Simulation summary

1. Mg3NiF8 (space group P2/m, monoclinic), F-site O (O_F) (site 2 of 4), 6.25% O-doped: WC cell spin magnetic moment 5 Bohr magnetons, largest on-site spin moment 1.779 Bohr magnetons